DFT results

| formula | system | functional | remark | energy of the Pd_Rh–V_Rh pair relative to the most stable Pd state there [eV] |
|---|---|---|---|---|
| lateral Pd diffusion within the coincidence-lattice interface of Rh(111) on Ti-terminated TiN(111) | coincidence-site match of 16:13 surface cells, θ = 13.9°, TiN strain -0.4%, -0.4% | PBEsol | the same calculation in r2SCAN missed its lab check; an idealized interface; metastable, as the host can rebuild around the defect | 1.48 |